Relaxed structures from a DFT study of N on O's site near the interface of Al2O3 on GaN(0001)

They can include metastable forms and reference structures, such as a clean host or a free molecule. Learned potentials proposed many of the starting structures, and made any amorphous part.

A periodic cell (Al104Ga150H8N151O157, net moment 1 μB), relaxed in HSE06:
570
Lattice="11.037 11.47 0 -11.92 11.47 0 -0.3313 -0.3754 23.6772" pbc="T T T"
N -3.616 5.501 0.045
N 0.794 10.092 0.041
N -4.059 16.968 0.044
N 0.35 21.557 0.04
N 2.525 4.004 0.085
N -0.523 4.789 0.124
N -3.18 13.927 0.116
N 8.302 13.928 0.118
N 2.085 15.478 0.08
N -0.965 16.255 0.126
N 0.336 1.688 0.199
N 4.747 6.268 0.168
N -4.515 8.556 0.153
N 6.96 8.556 0.155
N -7.574 9.365 0.188
N 3.904 9.369 0.196
N -5.381 11.643 0.236
N 6.099 11.645 0.24
N -0.104 13.16 0.197
N 4.306 17.738 0.174
N 1.685 7.064 0.256
N -1.429 7.834 0.284
N -2.322 10.89 0.28
N 9.155 10.888 0.288
N 1.241 18.534 0.259
N -1.877 19.301 0.295
Ga -8.935 10.627 0.743
Ga 2.544 10.632 0.747
Ga -6.762 12.955 0.675
Ga 4.72 12.957 0.678
Ga -9.762 13.664 0.707
Ga 1.718 13.668 0.703
Ga -4.566 15.209 0.675
Ga 6.917 15.211 0.676
Ga -1.002 3.012 0.773
Ga 1.224 5.245 0.803
Ga -1.9 6.007 0.801
Ga -4.923 6.753 0.773
Ga 3.482 7.575 0.821
Ga 0.343 8.359 0.833
Ga -5.81 9.829 0.827
Ga 5.669 9.831 0.832
Ga -0.513 11.34 0.8
Ga -1.445 14.48 0.772
Ga -7.61 15.942 0.752
Ga 3.87 15.942 0.754
Ga 0.783 16.714 0.803
Ga -2.343 17.473 0.803
Ga -5.366 18.221 0.772
Ga 3.038 19.046 0.821
Ga -0.101 19.828 0.836
Ga -0.955 22.808 0.801
Ga -2.791 9.083 0.879
Ga 8.683 9.083 0.887
Ga -3.62 12.2 0.851
Ga 7.861 12.203 0.855
N 2.113 2.205 2.677
N -0.975 2.977 2.724
N 4.306 4.494 2.714
N 1.228 5.267 2.745
N -4.948 6.79 2.732
N 6.53 6.79 2.732
N -8.938 10.625 2.709
N 2.541 10.627 2.71
N -0.524 11.378 2.741
N -6.736 12.916 2.665
N 4.744 12.916 2.667
N 1.672 13.676 2.674
N -1.418 14.446 2.723
N -4.525 15.202 2.675
N 6.956 15.203 2.677
N 3.865 15.964 2.716
N 0.786 16.736 2.745
N -0.966 22.847 2.743
N -1.865 6.019 2.752
N 3.437 7.566 2.757
N 0.355 8.334 2.768
N -2.754 9.093 2.803
N 8.722 9.093 2.809
N -5.83 9.858 2.763
N 5.649 9.858 2.767
N -3.631 12.164 2.777
N 7.848 12.165 2.781
N -2.308 17.487 2.754
N 2.995 19.036 2.758
N -0.088 19.804 2.771
Ga -8.488 12.409 3.344
Ga 2.992 12.411 3.344
Ga -6.281 14.689 3.333
Ga 5.2 14.69 3.333
Ga 0.354 1.7 3.361
Ga 2.549 3.979 3.362
Ga -0.536 4.753 3.388
Ga -3.637 5.503 3.359
Ga 4.763 6.276 3.359
Ga 1.673 7.047 3.395
Ga -1.419 7.806 3.389
Ga -4.521 8.572 3.403
Ga 6.956 8.57 3.407
Ga -7.61 9.361 3.372
Ga 3.869 9.361 3.373
Ga 0.796 10.116 3.402
Ga -2.299 10.886 3.396
Ga 9.18 10.886 3.4
Ga -5.412 11.659 3.366
Ga 6.067 11.659 3.37
Ga -0.087 13.171 3.359
Ga -3.194 13.958 3.369
Ga 8.287 13.958 3.372
Ga 2.107 15.45 3.361
Ga -0.978 16.222 3.387
Ga -4.08 16.972 3.36
Ga 4.322 17.747 3.358
Ga 1.231 18.517 3.395
Ga -1.862 19.275 3.391
Ga 0.354 21.585 3.403
N 0.349 1.694 5.319
N 2.54 3.985 5.321
N -0.534 4.75 5.342
N -3.628 5.519 5.311
N 4.759 6.291 5.313
N 1.665 7.043 5.343
N -1.414 7.809 5.339
N -4.511 8.589 5.345
N 6.967 8.588 5.349
N -7.612 9.359 5.323
N 3.867 9.358 5.324
N 0.786 10.107 5.345
N -2.292 10.883 5.344
N 9.186 10.883 5.348
N -5.402 11.654 5.316
N 6.077 11.654 5.319
N -8.496 12.408 5.303
N 2.984 12.408 5.303
N -0.093 13.165 5.316
N -3.179 13.943 5.324
N 8.3 13.942 5.328
N -6.278 14.696 5.294
N 5.203 14.697 5.294
N 2.099 15.455 5.319
N -0.976 16.221 5.34
N -4.071 16.988 5.312
N 4.318 17.762 5.311
N 1.223 18.514 5.342
N -1.856 19.279 5.341
N 0.344 21.578 5.347
Ga 4.314 4.501 5.927
Ga -4.947 6.797 5.948
Ga -6.734 12.92 5.948
Ga 4.746 12.92 5.948
Ga -4.514 15.209 5.949
Ga 6.966 15.21 5.95
Ga 3.874 15.972 5.925
Ga -0.086 -0.082 5.994
Ga 2.104 2.203 5.976
Ga -0.968 2.964 5.98
Ga 1.226 5.261 5.989
Ga -1.866 6.026 5.964
Ga 6.53 6.795 5.951
Ga -8.046 7.569 5.951
Ga 3.433 7.568 5.953
Ga 0.346 8.322 5.986
Ga -2.732 9.093 5.971
Ga 8.746 9.093 5.973
Ga -5.843 9.871 5.955
Ga 5.634 9.871 5.959
Ga -8.933 10.632 5.975
Ga 2.546 10.631 5.974
Ga -0.528 11.388 5.99
Ga -3.631 12.154 5.957
Ga 7.848 12.153 5.962
Ga 1.664 13.673 5.973
Ga -1.411 14.435 5.976
Ga 0.784 16.732 5.987
Ga -2.309 17.495 5.964
Ga -0.096 19.793 5.987
N 2.096 2.203 7.937
N -0.958 2.953 7.941
N -4.064 3.743 7.899
N 4.31 4.514 7.872
N -1.87 6.024 7.915
N -4.937 6.816 7.891
N 6.539 6.815 7.895
N -8.051 7.577 7.9
N 3.427 7.575 7.902
N 0.348 8.315 7.939
N -2.712 9.093 7.92
N -5.846 9.883 7.901
N 5.631 9.883 7.906
N -8.945 10.633 7.924
N 2.535 10.631 7.923
N -0.514 11.378 7.945
N -3.626 12.144 7.909
N 7.852 12.141 7.914
N -6.746 12.924 7.895
N 4.734 12.924 7.895
N 1.656 13.674 7.933
N -1.401 14.425 7.936
N -4.507 15.213 7.898
N 3.872 15.984 7.869
N -2.312 17.493 7.914
N -0.093 19.785 7.94
N -3.154 20.563 7.923
N 1.218 5.262 7.961
N -11.993 11.378 7.951
N 0.776 16.732 7.958
Ga -2.741 2.455 8.535
Ga 2.57 3.98 8.547
Ga -6.709 6.303 8.486
Ga 4.767 6.301 8.491
Ga -4.499 8.619 8.509
Ga 6.978 8.618 8.511
Ga -7.614 9.368 8.536
Ga 3.863 9.365 8.54
Ga -5.407 11.675 8.546
Ga -3.183 13.927 8.534
Ga -6.286 14.709 8.502
Ga 5.194 14.708 8.5
Ga 2.131 15.451 8.541
Ga 0.351 1.672 8.633
Ga -0.574 4.75 8.577
Ga -3.635 5.531 8.553
Ga 1.677 7.058 8.575
Ga -1.412 7.791 8.581
Ga -10.686 10.086 8.612
Ga 0.792 10.086 8.608
Ga -2.284 10.883 8.569
Ga 9.195 10.882 8.575
Ga 6.07 11.674 8.553
Ga -8.498 12.406 8.585
Ga 2.982 12.405 8.58
Ga -0.092 13.144 8.623
Ga -1.015 16.221 8.575
Ga -4.077 16.999 8.554
Ga 1.237 18.528 8.573
Ga -1.853 19.26 8.581
N -6.694 6.324 10.409
N 4.781 6.321 10.415
N -4.486 8.672 10.44
N 6.991 8.67 10.442
N -6.29 14.733 10.428
N 5.192 14.731 10.425
N -2.738 2.46 10.471
N 2.598 3.979 10.51
N -3.663 5.539 10.514
N -1.407 7.758 10.536
N -7.624 9.382 10.477
N 3.852 9.376 10.481
N -2.26 10.892 10.514
N 9.22 10.888 10.523
N -5.427 11.721 10.491
N 6.045 11.721 10.501
N -8.522 12.404 10.542
N 2.958 12.402 10.536
N -3.18 13.933 10.47
N 2.16 15.451 10.503
N -1.043 16.219 10.549
N -4.104 17.006 10.515
N -1.847 19.225 10.534
N 0.348 1.64 10.635
N -0.604 4.748 10.552
N 1.697 7.033 10.559
N -10.672 10.021 10.577
N 0.805 10.025 10.573
N -0.095 13.116 10.618
N 1.259 18.502 10.557
Ga -4.085 3.725 11.044
Ga 1.221 5.221 11.003
Ga -4.53 15.194 11.049
Ga 0.783 16.69 11.002
Ga -1.007 2.933 11.141
Ga 4.374 4.559 11.078
Ga -4.964 6.877 11.064
Ga 6.514 6.873 11.061
Ga -7.985 7.593 11.078
Ga 3.49 7.587 11.089
Ga -2.702 9.117 11.083
Ga 8.776 9.11 11.085
Ga -5.843 9.927 11.051
Ga 5.633 9.923 11.056
Ga -1.447 14.406 11.136
Ga 3.937 16.031 11.068
Ga 2.125 2.221 11.222
Ga 0.34 8.244 11.248
Ga -8.938 10.62 11.208
Ga 2.541 10.62 11.204
Ga -3.637 12.149 11.159
Ga 7.84 12.147 11.162
Ga -6.763 12.993 11.155
Ga 4.707 12.999 11.162
Ga 1.682 13.691 11.201
Ga -0.1 19.709 11.249
Ga -1.945 6.027 11.267
Ga -11.987 11.271 11.295
Ga -0.509 11.282 11.277
Ga -2.385 17.494 11.267
H -3.594 12.116 12.7
H 7.878 12.113 12.702
O 1.087 5.044 12.836
O -4.884 7.403 12.826
O 6.589 7.388 12.824
O 0.65 16.501 12.833
O -7.586 7.52 12.878
O 3.871 7.498 12.894
O -2.393 8.978 12.914
O -6.136 10.004 12.868
O 5.333 9.983 12.873
O -7.085 13.379 12.929
O 4.359 13.424 12.931
O -4.61 14.851 12.873
O 6.876 14.858 12.868
O -7.185 16.235 12.934
O 4.319 16.254 12.918
O -2.839 20.427 12.913
O 1.394 13.93 13.043
O 1.833 2.483 13.069
O -1.096 3.016 13.076
O -2.445 6.149 13.129
O -0.247 10.74 13.074
O -8.918 10.848 13.098
O 2.563 10.854 13.093
O -1.531 14.48 13.073
O -2.886 17.604 13.129
O -0.682 22.171 13.089
O 0.232 7.875 13.164
O -0.211 19.322 13.159
Al -3.327 7.69 13.656
Al -6.333 14.765 13.743
Al 5.163 14.786 13.739
Al -3.774 19.143 13.655
Al 0.487 3.607 13.789
Al -6.173 8.393 13.799
Al 5.3 8.366 13.802
Al 0.062 15.062 13.786
Al -2.766 2.908 13.888
Al 4.009 6.069 13.937
Al 0.825 6.391 13.935
Al -7.301 10.901 13.923
Al 4.173 10.879 13.933
Al -3.203 14.379 13.876
Al 3.593 17.557 13.908
Al 0.394 17.847 13.937
Al -0.903 9.24 14.054
Al -1.347 20.667 14.061
Al -10.35 11.135 14.31
Al 1.124 11.189 14.284
Al 2.396 13.89 14.529
Al -9.136 13.884 14.586
O -3.282 12.812 14.749
O 8.209 12.8 14.743
O 1.992 17.672 14.748
O -0.307 5.255 14.82
O 2.401 6.196 14.788
O -4.502 8.627 14.847
O 6.973 8.615 14.845
O -0.734 16.704 14.823
Al -2.157 5.75 14.91
Al -2.583 17.207 14.908
O 5.097 6.856 15.048
O -7.216 9.43 14.964
O 4.263 9.415 14.972
O -6.408 11.945 15.018
O 5.077 11.946 15.001
O -7.823 15.042 15.017
O 3.688 15.059 15.005
O -6.393 6.876 15.052
O -1.837 7.631 15.106
O -2.27 19.088 15.097
O 0.397 0.783 15.158
O -2.49 4.02 15.188
O 0.68 9.693 15.216
O 9.437 10.232 15.201
O -2.036 10.265 15.206
O -8.912 12.229 15.245
O 2.582 12.243 15.229
O -0.043 12.294 15.152
O 6.227 14.449 15.211
O -5.284 14.454 15.228
O -2.951 15.49 15.176
O 0.265 21.096 15.238
O 1.289 3.158 15.39
Al -1.787 11.993 15.361
Al 9.686 11.954 15.358
O 0.914 14.636 15.355
O -3.963 5.935 15.644
Al -4.912 12.647 15.586
Al 6.576 12.641 15.578
O -4.386 17.412 15.663
Al -3.505 9.639 15.936
Al 7.962 9.633 15.935
Al -4.971 7.325 16.115
Al 6.507 7.32 16.117
Al -4.011 4.217 16.294
Al -4.454 15.692 16.289
O -4.226 11.09 16.545
O 7.244 11.087 16.542
Al -7.434 12.302 16.504
Al 4.053 12.328 16.493
Al 1.986 17.965 16.497
Al 0.586 1.921 16.646
Al -0.226 4.963 16.614
Al 2.363 6.397 16.56
Al 0.18 13.459 16.631
Al -0.595 16.542 16.626
Al -7.402 9.157 16.651
Al 4.103 9.179 16.669
Al -7.55 15.4 16.743
Al 3.903 15.434 16.732
O -8.886 8.219 16.833
N 2.528 8.23 16.788
O -1.597 12.925 16.836
O -1.174 1.356 16.862
Al 0.941 9.235 16.886
O 0.31 17.98 16.875
Al 0.533 20.553 16.889
O -1.781 5.81 16.952
Al -1.858 7.597 17.027
O -2.184 17.295 16.962
Al -2.298 19.077 17.011
O 0.737 6.279 17.051
O -3.506 8.272 17.076
O 7.979 8.273 17.075
O -5.775 12.9 17.203
O 5.711 12.914 17.188
O -6.148 8.054 17.346
O -8.106 13.818 17.303
O 3.376 13.845 17.301
O 3.264 5.17 17.443
O 5.357 8.067 17.351
O -0.715 8.904 17.434
O -5.982 15.979 17.382
O 5.482 15.988 17.372
O 2.788 16.69 17.411
O -1.153 20.364 17.441
O -0.123 3.467 17.524
O -7.505 10.745 17.461
O 3.99 10.78 17.46
O -0.44 15.037 17.508
O -2.978 3.797 17.777
O -3.408 15.292 17.772
Al -1.893 2.445 18.026
Al -2.367 13.925 18.029
Al -4.775 11.825 18.066
Al 6.703 11.838 18.065
O -10.432 12.84 18.117
O 1.044 12.865 18.116
O -9.931 9.841 18.477
O 1.551 9.886 18.496
Al -2.421 5.34 18.695
Al -2.855 16.828 18.698
O -3.429 12.647 18.751
O 8.047 12.649 18.76
O -1.774 7.209 18.986
Al -8.625 13.789 18.988
Al 2.883 13.808 18.995
O -2.223 18.686 19.006
Al -6.41 7.681 19.061
Al 5.069 7.682 19.058
Al -1.21 9.3 19.123
Al -1.658 20.761 19.123
O -5.576 10.792 19.247
O 5.899 10.804 19.248
Al -10.401 11.434 19.212
Al 1.079 11.475 19.228
Al -6.027 16.114 19.208
Al 5.453 16.112 19.198
O 2.111 3.664 19.349
Al 4.079 10.662 19.349
O -0.638 11.019 19.323
O -1.082 22.473 19.33
Al 0.29 3.446 19.405
Al 2.936 5.302 19.38
O -6.831 6.013 19.417
O 4.655 6.018 19.432
O -7.739 8.809 19.428
O 3.729 8.814 19.38
O -2.8 10.115 19.364
O 8.673 10.11 19.371
Al -7.396 10.648 19.357
Al -0.131 14.937 19.38
O 1.698 15.15 19.358
Al 2.485 16.797 19.375
O -0.926 2.171 19.535
O -0.781 4.94 19.458
O 1.702 6.648 19.489
O -1.364 13.669 19.501
O -1.212 16.427 19.454
O 1.225 18.112 19.458
O -8.536 12.068 19.602
O 2.944 12.088 19.608
O -3.943 5.202 19.709
Al 1.931 8.453 19.662
Al -2.067 11.972 19.683
Al 9.404 11.955 19.686
O 4.376 14.75 19.684
O -7.127 14.757 19.68
O -4.38 16.672 19.711
Al 1.493 19.914 19.657
Al -0.183 6.649 19.785
Al -0.644 18.133 19.823
O -4.991 8.1 19.944
Al -4.372 9.689 19.872
Al 7.098 9.701 19.879
O 6.479 8.111 19.952
O 0.111 8.493 20.071
O -0.335 19.965 20.091
O -10.342 11.181 21.142
O 1.13 11.207 21.149
O 0.533 3.619 21.323
O 3.053 5.116 21.304
O -7.507 10.619 21.323
O 3.966 10.618 21.313
O 0.096 15.095 21.311
O 2.606 16.611 21.304
O -2.61 12.101 21.413
O 8.864 12.091 21.421
O -5.192 13.574 21.351
O 6.29 13.57 21.362
O -0.694 6.317 21.542
O -9.444 8.647 21.474
O 2.033 8.671 21.473
O -8.521 13.749 21.55
O -6.114 16.248 21.536
O 5.364 16.251 21.542
O -2.518 3.859 21.593
O -4.237 9.755 21.639
O 7.231 9.761 21.648
O 2.966 13.762 21.554
Al -6.686 14.42 21.564
Al 4.802 14.422 21.572
O -2.959 15.326 21.591
O -1.147 17.784 21.562
Al -3.876 5.131 21.657
O -3.456 6.922 21.727
O 4.814 7.649 21.749
O -1.447 9.265 21.738
Al -8.761 11.921 21.677
Al 2.722 11.932 21.678
Al -4.318 16.601 21.655
O -3.908 18.393 21.731
O -6.651 7.643 21.75
Al 0.472 9.605 21.771
O -1.899 20.727 21.75
Al 0.028 21.058 21.768
Al 2.232 3.636 21.873
Al -0.873 4.524 21.915
Al -4.848 8.067 21.892
Al 6.622 8.071 21.893
Al -3.58 13.607 21.907
Al 7.905 13.604 21.907
Al 1.794 15.118 21.866
Al -1.313 15.986 21.918
Al 4.476 5.898 21.981
Al -7.819 9.003 22.01
Al 3.656 9.011 22.022
Al 4.036 17.369 21.99
Al -1.843 7.523 22.133
Al -2.714 10.476 22.139
Al 8.759 10.472 22.147
Al -2.299 18.993 22.147
H -0.017 1.293 22.857
H 1.347 6.715 22.915
H -5.678 11.237 22.895
H 5.807 11.238 22.898
H -0.457 12.764 22.855
H 0.906 18.187 22.918
N -8.829 11.982 23.654
N 2.654 11.985 23.654
N -6.663 14.338 23.655
N 4.818 14.34 23.66
